Within r2SCAN+rVV10, a surface Si atom (bonded to 4 Ni and Si, and to Ge of the adsorbate; level with the adsorbate-free surface's top heavy atom) beside intact adsorbed GeCl4 on clean (010)-oriented NiSi surface (Pnma convention, b shorter than a and c) (coverage = 0.89/nm2) (remark: the thin slab distorts; the surface is metastable, as it has a lower form; partly dissociated, with a bond stretched by over 18%; at best metastable, as a reacted form is lower) is found to have a shortest Si-Ni bond distance of 2.25 Å, a largest bonded Si–Ni distance of 2.40 Å, an internuclear distance of the silicon-silicon bond of 2.47 Å and a bond length between surface Si and adsorbate Ge of 2.51 Å.